{"compound": "ordered InP0.25As0.25Sb0.5", "space_group": "P-4m2", "method": "DFT (r2SCAN)", "mean atomic volume [A^3/atom]": 31.1}